At the DFT (PBE) level, tetragonal MnFe3 (P4/mmm) (under biaxial strain of +2% in the (110) plane) shows a strain normal to the (110) plane of -2.307 %.
At the MACE-MPA-0 (machine-learned potential) level, monoclinic ordered Sn0.75Ge0.25O (Cm) (remark: doubtful: it includes the strain energy of another functional's geometry) shows a formation energy of -1.25 eV/atom.
According to PET-OMat-S (machine-learned potential), trigonal ordered InP0.75Sb0.25 (P3m1) has a volume of 28.8 Å³/atom.
According to HSEsol, CsScMo2O8 (P-3m1) (+0.5% uniaxial strain along [1-100]) has a theoretical smallest direct gap of 5.072 eV.